DFT results

1. cubic Pd₂ZrIn in Fm-3m, cubic: r2SCAN number of 5p electrons per indium atom in filled states 2.4, occupied In 5p band center relative to the Fermi level -2.99 eV
2. tetragonal CaY₃Zn₂ in P4/mmm, tetragonal: r2SCAN number of 4d electrons per yttrium atom in filled states 2.4, occupied Y 4d band center relative to the Fermi level -1.35 eV, number of 3d electrons per zinc atom in filled states 9.9, occupied Zn 3d band center relative to the Fermi level -7.16 eV
3. tetragonal Y₂Pd₃AgGa₄ in P-4m2, tetragonal: r2SCAN number of 4s electrons per gallium atom in filled states 1.2, occupied Ga 4s band center relative to the Fermi level -6.75 eV, number of 4p electrons per gallium atom in filled states 2.3, occupied Ga 4p band center relative to the Fermi level -2.88 eV
4. La3Ir2 in P-3m1: r2SCAN number of 5d electrons per lanthanum atom in filled states 2.1, occupied La 5d band center relative to the Fermi level -2.46 eV, number of 4f electrons per lanthanum atom in filled states 0.2, occupied La 4f band center relative to the Fermi level -2.33 eV, number of 5d electrons per iridium atom in filled states 8.0, occupied Ir 5d band center relative to the Fermi level -2.59 eV
5. Zr9W4Ni in P63/mmc: r2SCAN number of 4d electrons per zirconium atom in filled states 3.0, occupied Zr 4d band center relative to the Fermi level -1.55 eV, number of 5d electrons per tungsten atom in filled states 5.0, occupied W 5d band center relative to the Fermi level -2.07 eV, number of 3d electrons per nickel atom in filled states 8.8, occupied Ni 3d band center relative to the Fermi level -2.47 eV
6. triclinic MgGaSn in P-1, triclinic: r2SCAN number of 4s electrons per gallium atom in filled states 1.4, occupied Ga 4s band center relative to the Fermi level -6.30 eV, number of 4p electrons per gallium atom in filled states 2.6, occupied Ga 4p band center relative to the Fermi level -3.31 eV, number of 5s electrons per tin atom in filled states 1.5, occupied Sn 5s band center relative to the Fermi level -7.15 eV
7. monoclinic Ag₅ScSe₄ in C2/m, monoclinic: r2SCAN number of 4d electrons per silver atom in filled states 9.8, occupied Ag 4d band center relative to the Fermi level -4.07 eV, number of 3d electrons per scandium atom in filled states 1.6, number of 4p electrons per selenium atom in filled states 4.9, occupied Se 4p band center relative to the Fermi level -3.04 eV
8. cubic Ru₂CrSb in Fm-3m, cubic: r2SCAN number of 4d electrons per ruthenium atom in filled states 7.6, occupied Ru 4d band center relative to the Fermi level -2.98 eV, number of 3d electrons per chromium atom in filled states 4.9, occupied Cr 3d band center relative to the Fermi level -2.19 eV, number of 5s electrons per antimony atom in filled states 1.4, occupied Sb 5s band center relative to the Fermi level -11.38 eV